Crystal & System & Theory & Remark & Result \\
\hline
underdense amorphous InGaZnO$_{4}$ of density 4.75 g/cm³ & Ga atom (bonded to 4 O; 2.78 Å from the defect) at interstitial H (charge -1; as H on metal; nearest metals In at 1.8 Å, Ga at 2.8 Å, In at 3.1 Å, In at 3.1 Å and Zn at 3.2 Å) & HSE06 on r2SCAN geometries & such values missed their lab check; a learned potential made the glass; usually not the lowest form at this charge & ⁷¹Ga quadrupole coupling constant (C_Q) 6.5 MHz \\
amorphous multicomponent oxide with In, Ga and Zn cations in a mole ratio of 1:3:2 & Ga atom (bonded to 5 O; 3.69 Å from the defect) at an O vacancy holding one H (charge +1; as H on metal; the missing O was bonded to 1 In, 1 Ga and 1 Zn; nearest metals Zn at 1.7 Å, Ga at 2.0 Å, In at 2.6 Å, Ga at 3.1 Å and Ga at 3.2 Å) & HSE06 on r2SCAN geometries & such values missed their lab check; a learned potential made the glass & ⁷¹Ga quadrupole coupling constant (C_Q) -29.9 MHz \\
amorphous multicomponent oxide with In, Ga and Zn cations in a mole ratio of 2:2:1 & Ga atom (bonded to 4 O; 3.58 Å from the defect) at interstitial H (charge +1; as a hydroxyl; nearest metals Ga at 2.4 Å, In at 2.5 Å, Ga at 2.5 Å, Zn at 2.6 Å and Ga at 2.9 Å) & HSE06 on r2SCAN geometries & such values missed their lab check; a learned potential made the glass & ⁷¹Ga quadrupole coupling constant (C_Q) 17.7 MHz \\
amorphous-phase Ga$_{2}$O$_{3}$ & Ga atom (bonded to 5 O; 3.68 Å from the defect) at an O vacancy holding two H (charge +2; as one H on metal and a hydroxyl; the missing O was bonded to 3 Ga; nearest metals Ga at 1.8 Å, Ga at 1.8 Å, Ga at 2.6 Å, Ga at 3.1 Å and Ga at 3.5 Å) & LAK on r2SCAN geometries & such values missed their lab check; a learned potential made the glass & ⁷¹Ga quadrupole coupling constant (C_Q) -17.3 MHz \\
amorphous oxide of Ga and Zn in the atomic ratio 2:1 & Ga atom (bonded to 5 O at 1.85 to 2.08 Å), pristine structure from quench run 1 & HSE06 on r2SCAN geometries & such values missed their lab check; a learned potential made the glass & ⁷¹Ga quadrupole coupling constant (C_Q) 15.7 MHz \\
amorphous Ga-Zn oxide (Ga:Zn = 1:2) & Ga atom (bonded to 4 O; 3.42 Å from the defect) at an O vacancy holding two H (charge 0; as two H on metals; the missing O was bonded to 2 Ga and 1 Zn; nearest metals Ga at 1.8 Å, Zn at 2.0 Å, Zn at 2.5 Å, Zn at 2.6 Å and Zn at 3.5 Å) & LAK on r2SCAN geometries & such values missed their lab check; a learned potential made the glass; includes a lasting rearrangement of the glass & ⁷¹Ga quadrupole coupling constant (C_Q) 11.8 MHz \\
amorphous multicomponent oxide with In, Ga and Zn cations in a mole ratio of 2:1:3 & Ga atom (bonded to 4 O at 1.77 to 1.90 Å), pristine structure from quench run 2 & HSE06 on r2SCAN geometries & such values missed their lab check; a learned potential made the glass & ⁷¹Ga quadrupole coupling constant (C_Q) -15.8 MHz \\
amorphous In-Ga-Zn oxide (In:Ga:Zn = 4:2:3) & Ga atom (bonded to 5 O at 1.89 to 2.03 Å), defect-free, quenched sample 3 & r2SCAN with semicore states & such values missed their lab check; a learned potential made the glass & ⁷¹Ga quadrupole coupling constant (C_Q) 15.3 MHz \\
amorphous oxide of In and Ga in the atomic ratio 1:1 & Ga atom (bonded to 5 O at 1.83 to 2.20 Å), pristine structure from quench run 3 & LAK on r2SCAN geometries & such values missed their lab check; a learned potential made the glass & ⁷¹Ga quadrupole coupling constant (C_Q) -17.8 MHz \\
amorphous In-Ga oxide (In:Ga = 1:5) & Ga atom (with a share of the trapped electrons; neighbours O at 1.84, 1.89 and 2.03 Å; nearest metal Ga at 2.57 Å; 1.54 Å from the defect) at an O vacancy (charge 0; the missing O was bonded to 3 Ga; nearest metals Ga at 1.4 Å, Ga at 1.5 Å, Ga at 2.3 Å, Ga at 2.7 Å and Ga at 3.4 Å) & LAK on r2SCAN geometries & such values missed their lab check; a learned potential made the glass; includes a lasting rearrangement of the glass & ⁷¹Ga quadrupole coupling constant (C_Q) -28.0 MHz; asymmetry parameter of the nuclear quadrupole interaction 0.83 \\
amorphous In-Ga-Zn oxide (In:Ga:Zn = 2:3:1) & Ga atom (bonded to 4 O at 1.84 to 1.87 Å), defect-free, quenched sample 2 & r2SCAN & such values missed their lab check; a learned potential made the glass; the sign means little, as η is near 1 & ⁷¹Ga quadrupole coupling constant (C_Q) -10.7 MHz; asymmetry parameter of the nuclear quadrupole interaction 0.96 \\
amorphous In-Ga oxide (In:Ga = 1:2) & Ga atom (bonded to 4 O at 1.82 to 1.85 Å), defect-free, quenched sample 2 & LAK on r2SCAN geometries & such values missed their lab check; a learned potential made the glass & ⁷¹Ga quadrupole coupling constant (C_Q) -11.5 MHz \\